Calculated properties

Rb2TeO4 in I4/mmm by r2SCAN+rVV10 (remark: doubtful: it includes the strain energy of another functional's geometry) → energy of formation -1.61 eV per atom
Cd2HgZnSe2S2 in Pmm2 by OFR2 → energy of formation -0.59 eV per atom
LiPbSb in F-43m, no. 216 by PET-MAD-S 1.6 (machine-learned potential) → energy of formation -0.22 eV per atom
Co5In3 in Im-3m, no. 229 by HSE06 (remark: doubtful) → energy of formation -0.05 eV per atom
Mo3Nb3Pt2 in R32, no. 155 by r2SCAN → energy of formation -0.30 eV per atom
Ti3Ru4Ta in Pmmm, no. 47 by r2SCAN → energy of formation -0.74 eV per atom
CaVBr5Cl in P1 by r2SCAN+rVV10 → energy of formation -1.69 eV per atom
Ag2CdSiSSe3 in Cm, no. 8 by r2SCAN+SOC (remark: doubtful: it includes the strain energy of another functional's geometry) → energy of formation -0.47 eV per atom
TaVIn in Imma, no. 74 by PBEsol → energy of formation 0.24 eV per atom
Cs2K2OI2 in I4/mmm, no. 139 by r2SCAN → energy of formation -1.62 eV per atom
RbNa2BN2 in I4/mmm by PBEsol → energy of formation -0.55 eV per atom
CsAg2I3 in Immm, no. 71 by WC → energy of formation -0.89 eV per atom
NbTiGe in I4/mmm, no. 139 by HSE06 → energy of formation -0.59 eV per atom
Sn4Se3S3 in P2/m, no. 10 by r2SCAN+rVV10 → energy of formation -0.47 eV per atom
Y2Pt3Cu in R-3m by OFR2 (remark: doubtful: it includes the strain energy of another functional's geometry) → energy of formation -0.99 eV per atom
Mg6InSn in P-6m2 by MACE-MPA-0 (machine-learned potential) → energy of formation -0.10 eV per atom